Calculated properties

HSE06 run on Cl3I2Nb in Pmmn finished: theoretical minimum direct band gap = 2.49 eV
HSE06 run on PbGeO3 in R-3 finished: theoretical minimum direct band gap = 4.33 eV